crystal & system & functional & remark & result \\
\hline
diamond cubic elemental silicon & complex of sodium in an interstitial position and a substitutional platinum atom, in its lowest form at each charge & HSE06 hybrid DFT & the spin is unsure & lowest principal elastic dipole moment at charge +1 and EF = Ev (positive sign: defect expands the lattice) 3.2 eV; median eigenvalue of Pij for q = +1 and EF = Ev (positive = lattice expansion) 3.7 eV; elastic dipole tensor, max. principal value (q = +1, EF at VBM, > 0 for expansion) 16.3 eV \\
P21/c monoclinic phase of Hf0.75Zr0.25O2 with Gd dopants at 12.5% of cation sites and charge-neutralizing O vacancies at 3.12% of sites & stress-free, one quasi-random Hf21Zr7Gd4O62 cell & r2SCAN meta-GGA & not checked against measurements & pseudocubic short-axis length 5.177 angstrom; second-longest pseudocubic lattice parameter 5.224 angstrom; largest pseudocubic lattice parameter 5.337 angstrom \\